DFT (PBEsol) gives Th2YC6 in C2/c a volume of 14.6 Å³ per atom.